Q: What does r2SCAN give for La2Pt4ZnSi3 [P-4m2]?
A: The interband part of Im ε(ω) at a photon energy of 0.5 eV is 67, the interband part of Im ε(ω) at a photon energy of 0.75 eV is 47, the interband part of Im ε(ω) at a photon energy of 1 eV is 27, the interband part of Im ε(ω) at a photon energy of 1.25 eV is 19, the interband part of Im ε(ω) at a photon energy of 1.5 eV is 19 and the interband part of Im ε(ω) at a photon energy of 2 eV is 12.

Task: estimate the r2SCAN result for Al1 Au1 [P2₁/m].
Answer: Bader partial charge averaged over Au sites -1.87 e and Bader partial charge averaged over Al sites 1.87 e

Q: What does r2SCAN+U give for Ba1 Mn1 O6 U1 [P312]?
A: The distance between the nearest manganese and oxygen atoms is 1.92 Å, the distance between the nearest uranium and oxygen atoms is 2.08 Å and the distance between the nearest barium and oxygen atoms is 2.70 Å.

Task: estimate the r2SCAN result for Ga4 Ge4 Sr3 [C2/m].
Answer: absorption cross section per unit volume of a small sphere in water from 400 to 700 nm 13 μm²/μm³ and absorption cross section per unit volume of a small sphere in water from 700 to 1350 nm 5.6 μm²/μm³